Task: estimate the an optimally tuned hybrid with spin-orbit coupling result for Ba$_{2}$CuO$_{2}$Cl (R3m, rhombohedral).
Answer: computed band gap 4.95 eV

Task: estimate the DFT-r2SCAN result for RbCrI$_{3}$ (Pnma, orthorhombic).
Answer: formation energy -1.03 eV/atom